{"formula": "SrHF (strontium hydride fluoride)", "sg": "Pnma", "case": "start: r²SCAN", "xc": "G0W0@r2SCAN", "lowest direct r2SCAN+G0W0 bandgap [eV]": 7.53, "energy of the minimum direct gap above Eg in r²SCAN-based G₀W₀ [eV]": 0.19}
{"formula": "Rb2ZrBr6", "sg": "Fm-3m", "xc": "r2SCAN+rVV10", "lowest optical phonon frequency [cm^-1]": -9, "maximum zone-center phonon frequency with LO-TO splitting [cm^-1]": 264}
{"formula": "RbAu3Zn4", "sg": "P4/mmm", "xc": "r²SCAN", "V/N [Å3/atom]": 21.2}
{"formula": "Li5Mg2In2Al", "sg": "R-3m", "case": "wavelength: 300, thickness: 10", "xc": "PBEsol", "lowest plasma energy Ep over electric-field directions [eV]": 5.06, "middle principal plasma frequency normalised by the highest": 1, "reflectance at 300 nm [%]": 67, "LSPR quality factor −ε′/ε″ (λ = 300 nm)": 1.48, "CIE L*": 91, "a* value": -3}